formula; symmetry; functional; minimum distance from Pd to its nearest neighbors [angstrom]; longest Pd–neighbour distance in the first coordination sphere [angstrom]
NiPdSi2; P21; r2SCAN; 2.412; 3.055